First-principles data

Crystal; Space group; Method; G-modulus [GPa]; Young's modulus of elasticity [GPa]; measured
rhombohedral RuCa₃O₆; R3̄, No. 148; r2SCAN meta-GGA; 45; 118; -
orthorhombic NiNdC₂; Amm2, No. 38; r2SCAN meta-GGA; 94; 235; -
rhombohedral In₃Se; R3̄m, No. 166; r2SCAN+rVV10; 20; 52; -
orthorhombic AgAsSe; Pnma, No. 62; r2SCAN meta-GGA; 10.6; 30; -
orthorhombic Pd₂Mn; Pnma, No. 62; r2SCAN meta-GGA; 61; 161; -
ZnO (zinc(II) oxide); -; r2SCAN+rVV10; 40; 111; shear modulus 44.2 GPa (zincite, polycrystal, 298 K, 99% dense, ultrasonic interferometry), Young's modulus 124 GPa (wurtzite)
orthorhombic AlV; Cmmm, No. 65; r2SCAN meta-GGA; 82; 198; -
tetragonal Ni₃Hf₄As₈; P4̄m2, No. 115; r2SCAN meta-GGA; 63; 165; -